With r2SCAN + SOC, we obtain for Ga5As3S3 (space group #25) a 600 K thermoelectric power (TEP) without doping of -247 uV/K. With r2SCAN + SOC, we obtain for V3NiAu (space group I4mm) a MAE per unit volume of 0.80 MJ/m³ and a MCA energy of 0.17 meV per magnetic atom. With r2SCAN, we obtain for Zr2MoIr (space group #123) an electric field gradient (EFG) Vzz at iridium nuclei of 26.4 ×10²¹ V/m², an EFG asymmetry (Ir) of 0.00, a modulus of the iridium nuclear quadrupole coupling e²Qq/h of 520 MHz and a highest ν_NQR(Ir) of 260 MHz. Calculations on Ir-193 Moessbauer spectrometry of Sc5IrBi2 (space group #62) with r2SCAN yield an Ir quadrupole splitting of 2.40 mm/s, an electric field gradient (EFG) Vzz at iridium nuclei of 13.6 ×10²¹ V/m² and an EFG asymmetry (Ir) of 0.96. Calculations on Au-197 Moessbauer spectrometry of Ba2AgAu (space group #38) with r2SCAN yield an Au quadrupole splitting of 1.32 mm/s, an electric field gradient (EFG) Vzz at gold nuclei of 12.0 ×10²¹ V/m² and an EFG asymmetry (Au) of 0.44. With r2SCAN, we obtain for Pt3In (space group #194) an electric field gradient (EFG) Vzz at platinum nuclei of -5.26 ×10²¹ V/m² and an EFG asymmetry (Pt) of 0.00. Calculations on β-AgI (space group P63mc) (on the r2SCAN+rVV10 structure) with G₀W₀@r2SCAN, plus r2SCAN's shift by spin-orbit coupling yield a calculated VBM–CBM gap of 2.92 eV. In the lab, it shows a band gap of 2.8 eV (wurtzite, 300 K). With r2SCAN+rVV10, we obtain for Au-197 Moessbauer spectrometry of PdAu2F8 (space group #12) an Au quadrupole splitting of 3.05 mm/s, an electric field gradient (EFG) Vzz at gold nuclei of 24.9 ×10²¹ V/m² and an EFG asymmetry (Au) of 1. With r2SCAN+rVV10, we obtain for V_In^0 in ordered CuIn0.5Al0.5Te2 (space group #121) (In-rich growth conditions) (remark: ends as Cu on In's site, 4.3 Å from a vacancy of Cu) an energy of formation of 1.57 eV. Calculations on AgAu2Sn3 (space group #62) with r2SCAN yield an electric field gradient (EFG) Vzz at silver nuclei of -1.66 ×10²¹ V/m² and an EFG asymmetry (Ag) of 0.94. Calculations on RbCe2S4 (space group #62) with r2SCAN+rVV10 yield a Rb 4p electron count per atom (filled states) of 6.0, a rubidium 4p band centre (filled states only, Fermi level at zero) of -10.58 eV, a Ce 5d electron count per atom (filled states) of 1.9, a Ce 4f electron count per atom (filled states) of 1.1, a cerium 4f band centre (filled states only, Fermi level at zero) of -0.91 eV and a S 3p electron count per atom (filled states) of 4.7. Calculations on NaLiHgTe2 (space group C2/m) with r2SCAN+rVV10 yield an electric field gradient (EFG) Vzz at mercury nuclei of -7.08 ×10²¹ V/m², an EFG asymmetry (Hg) of 0.80, a modulus of the mercury nuclear quadrupole coupling e²Qq/h of 66.3 MHz and a highest ν_NQR(Hg) of 36.5 MHz. With r2SCAN+rVV10, we obtain for α-lithium iridate a net magnetic moment μ of 0.00 μB per atom. With r2SCAN with HSE06 band edges, we obtain for Hf_Sn in HfSnSi2O7 (space group #5) (in the growth environment that most promotes this defect) (remark: further charges may be stable) a defect formation energy at mid-gap of 2.08 eV. Calculations on Mn7GeN2 (space group #123) with r2SCAN + SOC yield an orbital moment μL of Ge for spins parallel to the c axis of 0.003 Bohr magnetons and an orbital moment per Ge atom (M ∥ a) of 0.001 Bohr magnetons. With r2SCAN, we obtain for Y3Pd2Au (space group #11) an electric field gradient (EFG) Vzz at gold nuclei of -18.3 ×10²¹ V/m², an EFG asymmetry (Au) of 0.68, a modulus of the gold nuclear quadrupole coupling e²Qq/h of 243 MHz and a highest ν_NQR(Au) of 130 MHz. With r2SCAN, we obtain for Ni2Zn3Ge (space group Fd-3m) a lowest bulk plasmon energy of 15.94 eV. Calculations on Tl2CuHgCl6 (space group C2/m) with r2SCAN+U+rVV10 yield an electric field gradient (EFG) Vzz at mercury nuclei of -47.6 ×10²¹ V/m², an EFG asymmetry (Hg) of 0.18, a modulus of the mercury nuclear quadrupole coupling e²Qq/h of 445 MHz and a highest ν_NQR(Hg) of 224 MHz. With r2SCAN+rVV10 with HSE06 band edges, we obtain for the tetragonal Pb2ZrTiO6(110) [perovskite (100)]/cubic PtP2(100) heterojunction (remark: this method missed its lab check) a conduction band step from PtP2 to Pb2ZrTiO6 of -0.56 eV. With HSE06, we obtain for the Sn_Ga–V_O complex in β-gallium(III) oxide a spin magnetic moment in the +1 charge state of 0 Bohr magnetons. Calculations on V_S in InAsS3 (space group #36) (on the 4a site, fractional coordinates 0, 0.08, 0.34) with r2SCAN+rVV10 with HSE06 band edges yield a no-phonon line energy for hole trapping by the defect in charge state 0 of 0.87 eV. With r2SCAN, we obtain for SrMgAu2Al (space group #119) an electric field gradient (EFG) Vzz at gold nuclei of 18.4 ×10²¹ V/m², an EFG asymmetry (Au) of 0.27, a modulus of the gold nuclear quadrupole coupling e²Qq/h of 243 MHz and a highest ν_NQR(Au) of 123 MHz. Calculations on holes in SiC (space group P3m1) with HSE06 + SOC yield a Seebeck coefficient S at T = 600 K and doping concentration 1e+21 cm⁻³ of 119 uV/K. Calculations on La8CoRh3 (space group R-3m) with r2SCAN yield a current spin polarization of 1 %.